According to r2SCAN+rVV10, Al₂Rb₂Sb₃ (C2/m) (at 300 K) has a median mean free path of heat carriers of 6.3 nm, a v_median of heat-carrying phonons of 1.4 km s⁻¹ and a median τ of heat-carrying phonons of 4.5 ps. At the r2SCAN+U level, VGaF₆ (R3̄) (at 300 K) shows a median mean free path of heat carriers of 21 nm, a v_median of heat-carrying phonons of 3.4 km s⁻¹ and a median τ of heat-carrying phonons of 6.1 ps. According to r²SCAN, tau7-Al₃Fe₂Si₃ (at 300 K) has a median mean free path of heat carriers of 46 nm, a v_median of heat-carrying phonons of 4.3 km s⁻¹ and a median τ of heat-carrying phonons of 9.4 ps. At the r²SCAN level, SrLi₄P₂ (R3̄m) (at 600 K) shows a median mean free path of heat carriers of 9.5 nm, a v_median of heat-carrying phonons of 3.5 km s⁻¹ and a median τ of heat-carrying phonons of 2.8 ps. According to r2SCAN+rVV10, V3MoS8 (Cm) (at 600 K) has a median mean free path of heat carriers of 34 nm, a v_median of heat-carrying phonons of 3.7 km s⁻¹ and a median τ of heat-carrying phonons of 7.6 ps. At the r²SCAN level, CuSm₂RbS₄ (Cmcm) (at 300 K) shows a median mean free path of heat carriers of 35 nm, a v_median of heat-carrying phonons of 2.1 km s⁻¹ and a median τ of heat-carrying phonons of 14 ps. According to r2SCAN+rVV10, InBr₃ (C2/m) (at 300 K) has a median mean free path of heat carriers of 19 nm, a v_median of heat-carrying phonons of 1.4 km s⁻¹ and a median τ of heat-carrying phonons of 12 ps. At the r²SCAN level, Y₆Ca₂BaO₁₂ (P6̄) (at 600 K) shows a median mean free path of heat carriers of 5.8 nm, a v_median of heat-carrying phonons of 2.9 km s⁻¹ and a median τ of heat-carrying phonons of 2.0 ps. According to r2SCAN+U, Ga₂MnO₄ (I4̄) (at 600 K) has a median mean free path of heat carriers of 30 nm, a v_median of heat-carrying phonons of 2.9 km s⁻¹ and a median τ of heat-carrying phonons of 9.1 ps. According to r²SCAN, CrBeLa₃S₇ (P6₃) (at 600 K) has a median mean free path of heat carriers of 20 nm, a v_median of heat-carrying phonons of 2.3 km s⁻¹ and a median τ of heat-carrying phonons of 7.9 ps. According to r²SCAN, Sr2PbF6 (Immm) (at 300 K) has a median mean free path of heat carriers of 27 nm, a v_median of heat-carrying phonons of 2.2 km s⁻¹ and a median τ of heat-carrying phonons of 10 ps. At the r²SCAN level, ZnSi64 (P-43m) (at 300 K) shows a median mean free path of heat carriers of 250 nm, a v_median of heat-carrying phonons of 4.2 km s⁻¹ and a median τ of heat-carrying phonons of 46 ps.